r²SCAN run on benitoite-type KMgP3O9 finished: depth of the hole polaron level = 2.21 eV, STH binding energy = 0.823 eV